compound	symmetry	functional	result
Cs2PtI5	P4/mmm	r2SCAN+rVV10	enthalpy of formation -1.01 eV/atom
Ti2V2C3P	P6_3/mmc	r2SCAN	site magnetic moment (max.) 0.12 μB; μ0M 0.04 T; absolute DOS spin polarization at EF 11 %; ferromagnetic stabilization energy relative to the lowest competing magnetic order 0.6 meV per magnetic atom